DFT results

Crystal; Symmetry; System; Method; Remark; Result; experiment
CdI2-type HfSe2; -; -; rev-vdW-DF2; -; lowest Γ-point phonon frequency excluding acoustic modes (imaginary reported as negative) 94.73 1/cm; -
PtS2; P-3m1, #164; -; PBE+D3(BJ); -; "density ρ 8.315 g/cm3; average nearest-neighbour interatomic distance 2.392 angstrom; cell length a 3.580 angstrom; cell length c 4.665 angstrom; average of the 3 shortest interatomic distances from the S site 2.392 angstrom"; density 7.85 g/cm³ (hexagonal, 298 K), a = 3.54, c = 5.02 Å (CdI2 type (C6))
MgLuIn3Tl3; P-4m2; -0.5% biaxial strain in the (001) plane; DFT (PBE); -; average volume per atom 26.6 Å³ per atom; -
PbZnTe2; I4/mcm, #140; -; DFT (PBEsol); -; average volume per atom 27.0 Å³ per atom; -
HgMgS2; P3m1; -; DFT (PBE); doubtful; ε(0) 12.7; -
Al4Se3S; P3m1, #156; -; PBE+D3(BJ); -; electron effective mass 0.68 m0; -
TiSiC2; P3m1, #156; ordered, space group P3m1, 12% unlike pairs; DFT (PBE); -; average volume per atom 11.8 Å³ per atom; -
BO2N; -; nanosheet, in-plane uniaxial ε = +1%, ⊥ shortest lattice translation, other dimensions kept constant; DFT (PBEsol); doubtful; IP 7.51 eV; -
Sr2BiNbO6; Pmm2; on the lattice of Ba2BiNbO6; DFT (PBE); doubtful; harmonic mean of the directional hole effective masses 0.974 m0; -
Ti2MoN3; P-3m1, #164; under 1.5 GPa; WC; -; D(E) averaged from about 0.2 eV below to about 0.2 eV above E_F 0.510 states/eV per atom; -
NbSiC2; P-3m1, #164; -; DFT (PBEsol); -; calculated energy band gap 0.00 eV; -
Ni3Cu3Sn2; R-3m, #166; under 10 GPa; r2SCAN meta-GGA; -; D(E) averaged from about 0.2 eV below to about 0.2 eV above E_F 0.383 states/eV per atom; -
NbCo; Pm-3m, #221; under uniaxial strain of +1% in the [111] direction; DFT-LDA; -; calculated energy band gap 0.00 eV; -
PdAu; R-3m, #166; -; PET-OMAD-S (machine-learned potential); -; average volume per atom 15.7 Å³ per atom; -
NaLiNb2Se6; R3, #146; -; DFT (PBE); -; calculated E_g (direct) 0.722 eV; -
TlBiW2O6; Pmm2, #25; -; TPSS; -; D(E) averaged from about 0.2 eV below to about 0.2 eV above E_F 0.311 states/eV per atom; -
vacancy-ordered double perovskite Cs2WCl6; Fm-3m, #225; -; DFT (PBE); -; bulk elastic modulus 9 GPa; -
W2MoSi6; C222, #21; biaxially strained by +0.8% in the (100) plane; r2SCAN meta-GGA; -; "cell length a 4.565 angstrom; b 8.004 angstrom; cell length c 6.652 angstrom; density ρ 8.637 g/cm3; average nearest-neighbour interatomic distance 2.573 angstrom; minimum first-shell coordination distance d_min of Mo 2.583 angstrom"; -
Mg3ZnO4; P4/mmm; -; DFT (PBEsol); -; energy per atom referenced to the R-3m structure -2.12 meV atom⁻¹; -
CuAu-ordered Ga2PAs; -; -; DFT (PBE); -; calculated E_g (direct) 0.804 eV; GaP0.5As0.5 (alloy, F-43m): smallest direct gap 2.04 eV (polycrystal, 1e+17 carriers per cm³, 300 K, electroreflectance)
WVGeSi3; Cm, #8; -; WC; -; D(E) averaged from about 0.2 eV below to about 0.2 eV above E_F 0.335 states/eV per atom; -
Au4InP; F-43m; on the lattice of Au4InAs; WC; doubtful; D(E) averaged from about 0.2 eV below to about 0.2 eV above E_F 0.397 states/eV per atom; -
ScCdInO4; R3m, #160; biaxially strained by +0.8% in the (0001) plane; SevenNet-l3i5+D3(BJ) (machine-learned potential); -; "energy relative to the unstrained structure 1.365 meV atom⁻¹; half-trace of the in-plane stress tensor (compression negative) 1.929 GPa"; -
PbAl2ZrO6; R32; -; DFT (PBE); -; electron effective mass 1.36 m0; -